Simulation summary

Calculations on Zn4Sn4PNAs6 (P1) with PET-OMat-S (machine-learned potential) yield a transverse acoustic velocity vT in polycrystalline form of 2.430 km/s and a θD from the mean sound velocity of 279.2 K.

With GGA-PBEsol, we obtain for MgGaAlSe2TeS (P1) a transverse acoustic velocity vT in polycrystalline form of 2.111 km/s and a θD from the mean sound velocity of 236.9 K.